## (111) CsRbTe surface [F-43m, No. 216]
r2SCAN+rVV10 results
remark: from the mean of two faces 0.5 eV apart
semilocal ionization energy: 3.29 eV
semilocal EA: 1.18 eV

## SbO(AsO₄) [C2/c, No. 15], (110) surface, atoms: as cut
r2SCAN+rVV10 results
semilocal ionization energy: 10.96 eV
semilocal EA: 8.03 eV

## (001) KNaGa₂Ti₄O₁₂ surface [P2₁/m, No. 11]
r2SCAN+rVV10 results
semilocal ionization energy: 5.15 eV
semilocal EA: 1.60 eV

## (100) Li₂ZnSnS₄ surface [I-4, No. 82], against: ZnS
r2SCAN+rVV10 results
remark: a learned potential puts a cut that couldn't be used 0.12 J/m² lower
semilocal ionization energy: 7.13 eV
semilocal EA: 4.46 eV

## (100) Pb₃Ti₂O₇ surface [Cmc2₁, No. 36], against: water
r2SCAN+rVV10 results
semilocal ionization energy: 4.80 eV
semilocal EA: 2.18 eV

## (100) Pb₃HfO₈ surface [P2, No. 3]
r2SCAN+rVV10 results
semilocal ionization energy: 6.40 eV
semilocal EA: 5.44 eV

## (110) Zn₃MoO₆ surface [P-42₁m, No. 113]
r2SCAN+rVV10 results
semilocal ionization energy: 7.57 eV
semilocal EA: 5.52 eV

## (010) CaCd₃(OH)S₃Cl surface [Pmc2₁, No. 26]
r2SCAN+rVV10 results
semilocal ionization energy: 7.40 eV
semilocal EA: 5.65 eV